{"compound": "PdNb5TiTa", "space_group": "No. 71", "method": "GGA-PBEsol", "formation energy from the elements [eV atom⁻¹]": -0.06}
{"compound": "PdPt3GeSi3", "space_group": "R3m", "method": "HSE", "remark": "doubtful: it includes the strain energy of another functional's geometry", "formation energy from the elements [eV atom⁻¹]": -0.57}
{"compound": "Ge2Sn4Se5Te", "space_group": "No. 156", "method": "OFR2", "formation energy from the elements [eV atom⁻¹]": -0.31}
{"compound": "NiZn2Ga", "space_group": "P63/mmc", "method": "HSE", "remark": "doubtful: it includes the strain energy of another functional's geometry", "formation energy from the elements [eV atom⁻¹]": -0.26}
{"compound": "NaK3Cl8F4", "space_group": "No. 139", "method": "PET-MAD-S 1.6 (machine-learned potential)", "formation energy from the elements [eV atom⁻¹]": -1.52}
{"compound": "La2Li3AlSn4", "space_group": "P-4m2", "method": "SCAN+rVV10", "remark": "doubtful: it includes the strain energy of another functional's geometry", "formation energy from the elements [eV atom⁻¹]": -0.69}
{"compound": "Sn2Cu5ZnCa4", "space_group": "No. 38", "method": "GGA-PBEsol", "formation energy from the elements [eV atom⁻¹]": -0.30}
{"compound": "NiAs-type zirconium monotelluride", "space_group": "No. 194", "method": "RPA@r2SCAN", "formation energy from the elements [eV atom⁻¹]": -0.99}